Bi3SbTe4Br4 (space group Cm, No. 8)
functional: HSE06+D3(BJ)
hole mass (harmonic mean over directions): 0.808 m_e
shear modulus (Hill average): 10.76 GPa
Young's modulus (Hill average): 27.91 GPa
highest zone-centre vibration of the computed cell: 177.4 cm⁻¹
energy of mixing from SbTeBr and BiTeBr in the P21/m structure: -1.051 meV/atom
Poisson's ratio (Hill average): 0.296

Sc2ZnTiO6 (space group R-3, No. 148)
functional: LDA
hole mass (harmonic mean over directions): 1.035 m_e